formula & space group & system & method & computed electronic band gap [eV] \\
\hline
Cd2ZnSe2Te & I-4m2 & - & DFT-LDA & 0.47 \\
PbAg2GeO4 & I222 & - & DD-RSH-CAM & 2.39 \\
C12H14Ru & P212121 & - & HSE06+D3(BJ) & 4.21 \\
M-type LuTaO4 & C2/c & +2% biaxial strain in the (100) plane & TASK & 5.24 \\